We ran PBEsol+D4 on CSe2 in R-3c (at 1 GPa) and found that its m_h* (harmonic average over directions) is 1.261 m_e.
We ran r²SCAN+D3(BJ) on V2Se3SH2 in R3m, rhombohedral and found that its m_h* (harmonic average over directions) is 1.960 m_e and its ΔE relative to the Pm configuration is -1.580 meV atom⁻¹.
We ran DFT (r2SCAN) on SrTiV2O8 in P-3m1, trigonal (+3.6% (11-20) biaxial strain) (remark: doubtful) and found that its m_h* (harmonic average over directions) is 2.104 m_e.
When ThTlAuSe3 in Cmcm, orthorhombic is calculated with LAK, the m_h* (harmonic average over directions) is 1.266 m_e.
We ran r²SCAN+D3(BJ) on C14H12N2O4 in P-1, triclinic (+0.8% (001) biaxial strain) and found that its m_h* (harmonic average over directions) is 3.739 m_e, its elastic strain energy is 0.014 meV atom⁻¹ and its mean in-plane stress σ_∥ (positive = tensile) is 0.095 GPa.
We ran DFT (r2SCAN) on LiVOsSn in F-43m, cubic and found that its m_h* (harmonic average over directions) is 0.579 m_e, its VRH shear modulus G is 59.56 GPa, its Hill-averaged Young's modulus is 160.2 GPa, its elastic modulus C11 is 236.3 GPa and its elastic modulus C12 is 140.4 GPa.
As measured, unstrained ZnS (wurtzite, P63mc) has a hole mass of 0.6 m_e. When 6H-zinc sulphide (uniaxial strain ∥ [11-20]: +3%, transverse dimensions constant) is calculated with DFT (r2SCAN), the m_h* (harmonic average over directions) is 0.447 m_e, the elastic strain energy is 6.665 meV atom⁻¹ and the uniaxial stress (tension positive) is 3.667 GPa.
We ran DFT (LDA) on CdGe2O2Cl2 in C2/m, monoclinic and found that its m_h* (harmonic average over directions) is 1.715 m_e.
We ran DFT (r2SCAN) on La3YSc2O9 in P3m1 (remark: doubtful) and found that its m_h* (harmonic average over directions) is 6.476 m_e.
When Na5NpO6 in C2/m, monoclinic is calculated with r²SCAN+D3(BJ)+SOC (remark: doubtful), the m_h* (harmonic average over directions) is 6.276 m_e.
We ran BLYP on aluminum selenide in I41md, tetragonal and found that its m_h* (harmonic average over directions) is 0.612 m_e.
When C4H4N8 in P21/c, monoclinic is calculated with rVV10 (remark: doubtful), the m_h* (harmonic average over directions) is 3.444 m_e.